Simulation summary

Ca4RuO6 (R-3c), (01-12) surface, ending in half a plane of Ca over O, from the bulk band edges by r2SCAN (remark: The ionisation energy lies outside the usual range, so it may be wrong) -> EA 0.7 eV
SnGa₄Sb₂Se(1 0 1) surface (I4̄2m), outermost layer Ga, subsurface Se, from the bulk band edges by HSE06 -> EA 3.9 eV
Al₂Ba₃As₄(1 0 1) surface (Pnma), outermost layer 2 Ba, subsurface BaAs, from the bulk band edges by r2SCAN+rVV10 -> EA 1.5 eV
Sc₂Ba₃O₆(1 0 1) surface (I4/mmm), outermost layer ScO, subsurface O, from the bulk band edges by HSE06 -> EA 1.4 eV
CuHo₃SiS₇(101̄0) surface (P6₃), outermost layer S, subsurface S and Ho, from the bulk band edges by r2SCAN (remark: 4f levels left out) -> EA 3.8 eV
W₂CuBiO₈(0 0 1) surface (P1̄), outermost layer a half-occupied layer of Bi, subsurface O, from the bulk band edges by HSE06 -> EA 2.9 eV
M'-yttrium orthotantalate(0 1 0) surface, outermost layer 2 O, subsurface Y, from the bulk band edges by HSE06 -> EA 3.0 eV
AlHg₂CuTe₄(1 1 0) surface (Pmn2₁), outermost layer Al, subsurface Te, from the bulk band edges by HSE06 -> EA 4.2 eV
InY₃O₆(213̄4) surface (R3̄), outermost layer Y₂O₂, subsurface O, from the bulk band edges by r2SCAN -> EA 1.3 eV
MnZn₄S₅(5 1 0) surface (Cm), outermost layer MnZn4S5, subsurface MnZn4S5, from the bulk band edges by HSE06 -> EA 3.3 eV
CuBaF₄(1 1 0) surface (Cmc2₁), outermost layer F, subsurface Ba, from the bulk band edges by r2SCAN -> EA 3.6 eV
CuTe₂I(0 0 1) surface (P2₁/c), outermost layer I, subsurface 2 Te, from the bulk band edges by r2SCAN+rVV10 -> EA 4.5 eV
ordered Mg₀.₇₅Zn₀.₂₅Te(2 1 0) surface (P4̄3m), outermost layer Te, subsurface MgZn, from the bulk band edges by r2SCAN+rVV10 -> EA 3.6 eV
two-layer pseudowollastonite (monocalcium silicate), (1 1 1̄) surface plane, outermost layer Ca, subsurface O, SiO, O and Ca, from the bulk band edges by r2SCAN -> EA 1.6 eV
Hf3TiO8 (I-42m), (112) surface, ending in O over O and 2 O, from the bulk band edges by r2SCAN -> EA 3.7 eV
CdNa₄P₂(0001) surface (R3̄m), outermost layer Na, subsurface P, from the bulk band edges by r2SCAN+rVV10 -> EA 2.2 eV
Mg4P6N12S (I-43m), (100) surface, ending in half a plane of P over 2 Mg, from the bulk band edges by HSE06 -> EA 0.6 eV
potassium molybdate(VI) (K₂MoO₄) (C2/m), (2 0 1̄) surface plane, outermost layer K, subsurface O, from the bulk band edges by HSE06 -> EA 0.0 eV
CoSb₂S₂O₄F₁₂(0 0 1) surface (P1̄), outermost layer F, subsurface F and O, from the bulk band edges by HSE06 -> EA 4.8 eV
Zn₂CdMgSe₄(0 0 1) surface (I4̄2m), outermost layer a half-occupied layer of Zn, subsurface 2 Se, from the bulk band edges by r2SCAN+rVV10 -> EA 4.0 eV
Cr₄CoNiS₈(1 1 0) surface (F4̄3m), outermost layer 2 S, subsurface 2 Cr, from the bulk band edges by HSE06 -> EA 5.0 eV
Pb₂NaIO₆(1 0 0) surface (P2₁/c), outermost layer a half-occupied layer of Na, subsurface O, from the bulk band edges by HSE06 -> EA 1.2 eV
YBaF₅(0 0 1) surface (C2/c), outermost layer F, subsurface F and BaYF, from the bulk band edges by r2SCAN -> EA 0.6 eV
NiCa₄O₆(101̄1) surface (R3̄c), outermost layer Ca, subsurface O, from the bulk band edges by HSE06 -> EA 2.8 eV
hexaboron monoxide (B₆O) (R3̄m), (0001) surface plane, outermost layer O, subsurface 3 B, from the bulk band edges by r2SCAN -> EA 3.5 eV
Sm₂SCl₄(1 0 0) surface (C2/c), outermost layer Cl, subsurface Sm, from the bulk band edges by HSE06 (remark: 4f levels left out) -> EA 3.7 eV
calcium carbodiimide (CaCN₂) (R3̄m), (011̄2) surface plane, outermost layer N, subsurface CaC, from the bulk band edges by HSE06 -> EA 0.6 eV
InSm₃S₆(1 0 0) surface (Pnnm), outermost layer a half-occupied layer of S, subsurface S, from the bulk band edges by HSE06 (remark: 4f levels left out) -> EA 4.6 eV
NaFe(SO4)F·2H2O (P21/m), (100) surface, ending in 2 H over Na, from the bulk band edges by HSE06 -> EA 1.2 eV
SnLi₂S₃(1 3 3̄) surface (C2/c), outermost layer SnLi2S3, subsurface SnLi2S3, from the bulk band edges by r2SCAN -> EA 4.3 eV
ordered Hg₀.₂₅Zn₀.₇₅Se(0 1 0) surface (Pmn2₁), outermost layer Zn₂Se₂, subsurface Se, from the bulk band edges by r2SCAN+rVV10 -> EA 4.7 eV
CuBiO₃(1 0 0) surface (Pnma), outermost layer Bi, subsurface 2 O, from the bulk band edges by HSE06 -> EA 3.0 eV